First-principles data

Calculations on C on Si's site next to P on Si's site in beta-Si3N4 in P63/m (charge 0, C1 symmetry, local vibrational mode: the 3rd highest of 4, mostly of atoms other than the defect's P and C, in a phonon gap) with DFT (r2SCAN) yield a kinetic energy distribution (KED) fraction for the more weakly contributing of 2 N atoms located 1.46 Å from the defect C of 0.03.
Calculations on the Zr-Si pair (ZrHf–SiHf) in m-hafnium oxide (charge 0, C1 symmetry, local vibrational mode: the highest of 2, mainly a stretch of O-Si) with DFT (r2SCAN) (remark: the structure may be metastable in r2SCAN) yield a fraction of the mode's kinetic energy on one O atom 1.64 Å from the defect Si atom of 0.74, a proportion of the vibrational mode's kinetic energy localised on the silicon of the defect of 0.17 and a fraction of the mode's kinetic energy on one O atom 1.72 Å from the defect Si atom of 0.04.
Calculations on the H-Pt pair (H_{i}–Pt_{Si}) in Si (silicon) (charge -1, C1 but nearly Cs symmetry, local vibrational mode: the highest of 3, mainly a stretch of Pt-H) with DFT (r2SCAN) (remark: the ground state's spin is unsure) yield a proportion of the vibrational mode's kinetic energy localised on the hydrogen of the defect of 1 and a vibration angle of the defect's H atom from a ⟨111⟩ direction of 5 deg.
With DFT (r2SCAN), we obtain for the H-vacancy pair (H_{i}–V_{Si}) in alpha-quartz silica in #154 (charge -1, C1 symmetry, local vibrational mode: the highest of 3, mainly a stretch of O-H) (remark: may depend on the cell's size and k-points) a proportion of the vibrational mode's kinetic energy localised on the hydrogen of the defect of 0.87, a fraction of the mode's kinetic energy on one O atom 1.06 Å from the defect H atom of 0.11 and an angle between the c axis and the displacement of the defect H atom of 81 deg.
Calculations on the Ga-C pair (GaAl–CO) in alpha-alumina in #167 (charge +2, C1 symmetry, local vibrational mode: the only one) with DFT (r2SCAN) yield a proportion of the vibrational mode's kinetic energy localised on the carbon of the defect of 0.72, a fraction of the mode's kinetic energy on one O atom 1.52 Å from the defect C atom of 0.11, a fraction of the mode's kinetic energy on one O atom 1.56 Å from the defect C atom of 0.05 and an angle between the c axis and the displacement of the defect C atom of 24 deg.
Calculations on Al on Zn's site next to N on O's site in wurtzite ZnO in P63mc (charge 0, Cs symmetry, local vibrational mode: the 8th highest of 9, in a phonon gap) with DFT (r2SCAN) yield a proportion of the vibrational mode's kinetic energy localised on the aluminum of the defect of 0.33, a fraction of the mode's kinetic energy on an O atom 1.81 Å from the defect's Al (largest fraction among 3 such atoms) of 0.15, a proportion of the vibrational mode's kinetic energy carried by an O neighbour 1.81 Å away from the Al of the defect (2nd greatest share of 3 such neighbours) of 0.15, a fractional contribution of a nearby zinc atom to the kinetic energy of the mode (greater of 2 such contributions) of 0.07, a squared amplitude of the normalized mass-weighted eigenvector on a nearby Zn atom (smaller value of 2 such atoms) of 0.07 and a fraction of the mode's kinetic energy on an O atom 1.81 Å from the defect's Al (3rd largest fraction among 3 such atoms) of 0.05.
With DFT (r2SCAN), we obtain for N on O's site next to Si on Ga's site in InGaZnO4 in P2/m (Ga and Zn ordered in rows, charge +2, C1 symmetry, local vibrational mode: the 3rd highest of 3) a fraction of the mode's kinetic energy on one O atom 1.66 Å from the defect Si atom of 0.41, a fraction of the mode's kinetic energy on one O atom 1.65 Å from the defect Si atom of 0.22, a proportion of the vibrational mode's kinetic energy localised on the nitrogen of the defect of 0.17, a fraction of the mode's kinetic energy on one O atom 1.59 Å from the defect N atom of 0.09, a proportion of the vibrational mode's kinetic energy localised on the silicon of the defect of 0.05 and a fraction of the mode's kinetic energy on one O atom 1.77 Å from the defect Si atom of 0.03.
With DFT (r2SCAN), we obtain for the H-As pair (H_{i}–As_{N}) in GaN (gallium nitride) (charge +1, Cs symmetry, local vibrational mode: the highest of 4, mainly a stretch of N-H) a proportion of the vibrational mode's kinetic energy localised on the hydrogen of the defect of 0.94, a fraction of the mode's kinetic energy on one N atom 1.03 Å from the defect H atom of 0.06 and an angle between the c axis and the displacement of the defect H atom of 46 deg.
With DFT (r2SCAN), we obtain for the vacancy-Si pair (VC–SiC) in 4H-silicon carbide (4H polytype, charge +2, C1 symmetry, local vibrational mode: the highest of 2, in a phonon gap) a proportion of the vibrational mode's kinetic energy localised on the silicon of the defect of 0.44, a proportion of the vibrational mode's kinetic energy localised on one silicon atom 2.15 Å from the defect's silicon of 0.24, a proportion of the vibrational mode's kinetic energy localised on one silicon atom 2.16 Å from the defect's silicon of 0.15 and an angle between the c axis and the displacement of the defect Si atom of 27 deg.
Calculations on the H-Si pair (H_{i}–Si_{Ge}) in Ge (germanium) (at the measured lattice, charge +1, C3v symmetry, local vibrational mode: the 2nd highest of 4, 2-fold degenerate) with DFT (r2SCAN) yield a proportion of the vibrational mode's kinetic energy localised on the silicon of the defect of 0.75, a proportion of the vibrational mode's kinetic energy localised on the hydrogen of the defect of 0.07, a kinetic energy fraction of the mode localised on the largest contributor of the 3 Ge neighbours at 2.38 Å from the defect Si of 0.06, a mode KE fraction on one Ge at 2.38 Å from defect Si (2nd highest of 3 values) of 0.06 and a 3rd highest kinetic energy distribution (KED) fraction among the 3 germanium atoms 2.38 Å from the defect's silicon of 0.06.
Calculations on the H-F pair (H_{i}–F_{O}) in ordered Hf0.5Zr0.5O2 in #7 (polar orthorhombic phase, Hf and Zr in alternate (001) planes, charge 0, at a 3-fold site of O, C1 symmetry, local vibrational mode: the highest of 3) with DFT (r2SCAN) yield a proportion of the vibrational mode's kinetic energy localised on the hydrogen of the defect of 0.98.
Calculations on interstitial C next to interstitial H in C in Fd-3m (charge -1, Cs symmetry, local vibrational mode: the highest of 7 found about its light atoms, mainly a stretch of C-H) with DFT (r2SCAN) yield a proportion of the vibrational mode's kinetic energy localised on the hydrogen of the defect of 0.94, a proportion of the vibrational mode's kinetic energy localised on the carbon of the defect of 0.06 and a vibration angle of the defect's H atom from a ⟨110⟩ direction of 3 deg.